Calculations on Nb3Cl8 in P-3m1 with r2SCAN+rVV10 yield a u_rms,∥c(Nb, 298 K) of 0.097 Å, a r.m.s. amplitude of thermal vibration of Nb transverse to the c-axis at T = 298 K of 0.077 Å, a u_rms,∥c(Cl, 298 K) of 0.114 Å and a r.m.s. amplitude of thermal vibration of Cl transverse to the c-axis at T = 298 K of 0.099 Å. Calculations on monoclinic Rb₆IBr₅ in C2/m with r2SCAN+rVV10 yield a r.m.s. amplitude of vibration of rubidium parallel to the a axis at 298 K of 0.179 Å, a u_rms(Rb) along b at 298 K of 0.180 Å, a u_rms,∥c(Rb, 298 K) of 0.179 Å, a r.m.s. amplitude of vibration of iodine parallel to the a axis at 298 K of 0.177 Å, a u_rms(I) along b at 298 K of 0.180 Å and a u_rms,∥c(I, 298 K) of 0.178 Å. Calculations on tetragonal copper magnesium tin telluride Cu₂MgSnTe₄ in P4̄2m with r2SCAN+rVV10 yield a u_rms,∥c(Te, 298 K) of 0.113 Å and a r.m.s. amplitude of thermal vibration of Te transverse to the c-axis at T = 298 K of 0.117 Å. With r2SCAN+rVV10, we obtain for AlGeSe3 in P-31m a u_rms,∥c(Al, 298 K) of 0.137 Å, a r.m.s. amplitude of thermal vibration of Al transverse to the c-axis at T = 298 K of 0.095 Å, a u_rms,∥c(Ge, 298 K) of 0.125 Å, a r.m.s. amplitude of thermal vibration of Ge transverse to the c-axis at T = 298 K of 0.086 Å, a u_rms,∥c(Se, 298 K) of 0.123 Å and a r.m.s. amplitude of thermal vibration of Se transverse to the c-axis at T = 298 K of 0.091 Å.